DFT results

- nitrogen substituting for oxygen in amorphous indium zinc oxide with In:Zn = 2:1, at the position of a host O atom formerly bound to In (2.09 Å), In (2.09 Å) and In (2.12 Å): r2SCAN meta-GGA (remark: a learned potential made the glass; not checked against measurements, and a related check on crystals missed; a single hole may be bound too weakly; one site in one model; includes a lasting rearrangement of the glass) transition level below conduction band (0/-1) -0.21 eV, transition level above valence band (0/-1) 0.99 eV
- a vacancy of Se beside a vacancy of Se in the same plane in free-standing monolayer 2H-MoSe2: rev-vdW-DF2 (remark: not checked against measurements) binding energy (positive if they attract) (between neutral defects) 0.09 eV
- an O vacancy near the interface of amorphous SiO2 on amorphous InGaZnO4 (model 2), 4.4 Å into the amorphous SiO2 from interface 1, at a site bonded to 2 Si: r2SCAN meta-GGA (remark: one site in one model; shallow levels aren't counted; a nearby site is lower; a lower state of another sort isn't counted) stable charge with the Fermi level at the VBM of amorphous InGaZnO4 2 e, stable charge with the Fermi level at the CBM of amorphous InGaZnO4 0.00 e
- hydrogen-passivated silicon (001) surface with 2×1 periodicity, reaction SnCl4(g) + H* → SnCl3* + HCl(g) (exchange with a surface group; the two bonds swap partners) at a surface Ge atom next to Si, surface supercell of 2.36 nm²: HSE06-D3(BJ)//r2SCAN+rVV10 (remark: not checked against measurements) adsorption energy before reaction (negative if bound) -0.55 eV, reaction energy (from the separated reactants to the separated products) -0.79 eV, reaction energy (from the separated reactants to the adsorbed products, before desorption) -1.07 eV, desorption energy of the gaseous product 0.28 eV
- trigonal Pt2Al3 [P-3m1], Al–vacancy pair on the Pt sublattice: RPBE + transition-state theory with r2SCAN vibrations (remark: the same calculation in r2SCAN missed its lab check on diffusion in compounds; a lower path may exist) log10 of the defect's own diffusion coefficient in cm²/s at 300 °C (in the basal plane) -19.8
- hydroxylated (-111) surface of monoclinic HfO2 with 2.3 terminal and 2.3 bridging OH groups per nm², surface Hf atom (bonded to 6 O, and to C of the adsorbate; 1.6 Å below the adsorbate-free surface's top heavy atom) beside intact adsorbed (2,4-dimethylpentadienyl)(ethylcyclopentadienyl)ruthenium, surface concentration Γ = 0.76 nm⁻²: r2SCAN ΔSCF on r2SCAN+rVV10 geometries (remark: its lab check passed, but had no case like this; less sure for a transition metal in a compound) core-level Hf 4f7/2 binding-energy shift (relative to the substrate's own line) 0.16 eV, initial-state part of the Hf 4f7/2 shift (relative to the substrate's own line) 0.21 eV, final-state (screening) part of the Hf 4f7/2 shift (relative to the substrate's own line) -0.05 eV
- amorphous SiO2 surface with 4.1 OH nm⁻², etch step (*O)2Si(OH)2 + H2O(g) → (*O)Si(OH)3 + *OH (H2O breaking the Si-O back bond, with a neighbouring group of the surface as the proton's relay), Si site with initial Si–O bond lengths of 1.60, 1.63, 1.64 and 1.64 Å, cell area 1.45 nm²: r2SCAN+rVV10 (remark: not checked against measurements; one patch of a glass that a learned potential made; one site of one small amorphous model; the surface is metastable, as it has a lower form) adsorption energy before reaction (negative if bound) -0.70 eV, reaction energy (from the separated reactants to the product) -0.21 eV, reaction energy (from the separated reactants to the product, at the best site found) -0.47 eV
- dissociation of adsorbed CH3NCH into adsorbed CH3N and CH on the Si-terminated Mo3Si(110) surface: optB88-vdW//rev-vdW-DF2 (remark: not checked against measurements) reaction energy (each species adsorbed separately) -0.24 eV
- the reaction SiF* + H* → HF* + Si* on Ir(111): optB88-vdW//rev-vdW-DF2 (remark: the same calculation in rev-vdW-DF2 missed its lab check) activation barrier from the separately adsorbed reactants 2.34 eV
- HF-induced Si–Si bond scission in the silicon model cluster SiH2F–SiH3 in the aqueous phase, plus 3 explicit H2O, etchant conc. 1 M, proceeding associatively: LC-ωPBE-D3(BJ)/SMD//B3LYP-D4 (remark: this method missed its lab check) Gibbs energy of the reactant complex relative to the separated reactants (25 °C) 25.7 kJ/mol, Gibbs energy of the first transition state relative to the separated reactants (Si-F forms, 25 °C) 29.3 kJ/mol, Gibbs energy of the intermediate relative to the separated reactants (adduct, 25 °C) 28.7 kJ/mol, Gibbs energy of the second transition state relative to the separated reactants (Si-Si breaks and H transfer, 25 °C) 98.2 kJ/mol, Gibbs energy of the product complex relative to the separated reactants (25 °C) -88.0 kJ/mol
- adsorbate-free Ru (0001) facet, Ti atom (in C4H12N2Ti; bonded to 2 N, and to 4 Ru of the surface) of the adsorbed product of the step Ti(NMe2)3* → Ti(NMe2)2* + NMe2* (earlier: Ti(NMe2)4 dissociates at its bond to NMe2), surface concentration Γ = 0.99 nm⁻²: r2SCAN ΔSCF on r2SCAN+rVV10 geometries (remark: its lab check passed, but had no case like this; its calibration, in a metal, may not carry over; the product may have lower forms; less sure for a transition metal in a compound) core-level Ti 2p3/2 binding energy (from the Fermi level, calibrated to one measured line) 454.26 eV
- the gas-phase dissociative electron attachment e⁻ + GaMe(O2CH) → GaMe + O2CH⁻: r2SCAN-D4//ωB97X-D3(BJ) (remark: not checked against measurements) thermochemical threshold energy at 0 K -0.08 eV
- TiN [Fm-3m], in uniaxial strain normal to (110), lateral lattice held: r2SCAN meta-GGA (remark: run without spin, though a magnetic state lies lower at the highest stress; past the first instability in r2SCAN) volume change (at 27% tensile strain) 27.0 %, volume change (at 30% tensile strain) 30.0 %, volume change (at 33% tensile strain) 33.0 %, volume change (at 36% tensile strain) 36.0 %, volume change (at 39% tensile strain) 39.0 %
- one Pb atom on free-standing pristine monolayer 1T-ZrS2: r2SCAN+rVV10 (remark: not checked against measurements; may not be converged; assumes that the spin changes freely) barrier to pass through the sheet from where it lands 4.59 eV
- amorphous ZrF4, reaction ZrCl* + 3 F* → Zr vacancy + ZrF3Cl(g) at a top Zr atom (originally bonded to 6 F), 1.39 nm² cell: RPBE//r2SCAN+rVV10 (remark: not checked against measurements; one site of one small amorphous model) desorption energy of the etch product 1.23 eV
- tetragonal Ru2Al3 [I4/mmm], Ti-on-Ru substitution: DFT (PBEsol) (remark: not checked against measurements) formation energy relative to that of Ti's most stable site (extreme Ru-rich limit, where a native defect costs no energy) 3.66 eV, formation energy relative to that of Ti's most stable site (extreme Al-rich limit, where a native defect costs no energy) 0.02 eV, formation energy relative to that of Ti's most stable site (chemical potentials midway between their two extremes) 1.84 eV
- orthorhombic Pt3Si [Pnma], crystal structure from r2SCAN, cell edges c, a, b in order of increasing length: LAK + Boltzmann transport with a constant mean free path (remark: not checked against measurements) transverse orbital magnetoresistance Δρ/ρ (averaged over three axes, with field times mean free path at 100 T nm) 4.4 %, transverse orbital magnetoresistance Δρ/ρ (averaged over three axes, with field times mean free path at 1000 T nm) 100 %, longitudinal orbital magnetoresistance Δρ/ρ (averaged over three axes, with field times mean free path at 100 T nm) 2.8 %, longitudinal orbital magnetoresistance Δρ/ρ (averaged over three axes, with field times mean free path at 1000 T nm) 39 %
- CHNH2(ads) → CNH2(ads) + H(ads) on the Rh(111) surface: r2SCAN+rVV10//rev-vdW-DF2 (remark: not checked against measurements; the slab's lower magnetic state isn't used) reaction energy (each species adsorbed separately) -0.52 eV
- B + Au system (two neutral atoms in free space), energetically lowest electronic state obtained: scalar-relativistic r2SCAN highest occupied orbital energy (1.1 Å apart) -4.97 eV, highest occupied orbital energy (1.2 Å apart) -5.10 eV, highest occupied orbital energy (1.3 Å apart) -5.23 eV, highest occupied orbital energy (1.4 Å apart) -5.36 eV, highest occupied orbital energy (1.5 Å apart) -5.48 eV, highest occupied orbital energy (1.6 Å apart) -5.59 eV
- HfSiO4 (amorphous), reaction Si-O + H2O → Si-OH + H-O of one molecule with one Si-O bond, encounter complex before reaction at one typical 1.62 Å bond, first shell of attacked Si: 4 O, of departing O: 2 Si, angle at O 140°: r2SCAN+rVV10 (remark: a learned potential made the glass; other bonds change too) Bader charge of the attacked Si 3.26 e, Bader charge of the leaving O -1.64 e, Bader charge of the molecule's O -1.29 e, Bader charge of the transferred H 0.66 e
- underdense amorphous InGaZnO4 of density 4.75 g/cm³, O atom (bonded to 2 In and 1 Zn; 3.63 Å from the defect) at interstitial H (charge -1; as a hydroxyl; nearest metals In at 2.7 Å, In at 2.8 Å, In at 2.8 Å, Ga at 2.8 Å and Ga at 2.9 Å): LAK on r2SCAN geometries (remark: such values missed their lab check; a learned potential made the glass; it may ionize in a larger cell; metals trap two of the electrons, and in HSE06 such forms are almost never as stable as charge +1; includes a lasting rearrangement of the glass) quadrupole coupling C_Q of ¹⁷O 4.83 MHz
- Y,Sc-codoped polar orthorhombic (Pca2_1) Hf0.5Zr0.5O2 with Y on 3.12% and Sc on 3.12% of the cation sites and compensating vacancies on 1.56% of the O sites, fully relaxed (zero stress), one Hf15Zr15YScO63 SQS realization, single ferroelectric domain, Voigt axes 1 ∥ long lattice vector and 3 ∥ P counted from fluorite: HSE06 hybrid DFT (remark: not checked against measurements) elastic constant C44 88 GPa, elastic constant C55 79 GPa, elastic constant C66 116 GPa
- an isolated pair of neutral V and Hg atoms, lowest electronic state found, relative to the separate atoms: scalar-relativistic Hartree-Fock (remark: not checked against measurements) interaction energy (0.3 Å apart) 10246.9 eV, interaction energy (0.35 Å apart) 6845.2 eV, interaction energy (0.4 Å apart) 4675.0 eV, interaction energy (0.45 Å apart) 3292.6 eV, interaction energy (0.5 Å apart) 2389.3 eV, interaction energy (0.6 Å apart) 1328.4 eV
- Ge-doped monoclinic ZrO2 (P21/c) with 6.25% of cation sites substituted, in-plane lattice fixed to the polar phase's (111) plane at -1% biaxial strain, most stable orientation of this phase, one Zr30Ge2O64 special quasirandom structure: DFT-LDA (remark: not checked against measurements; the monoclinic phase is strongly distorted) energy relative to the polar Pca21 film 8.3 meV per formula unit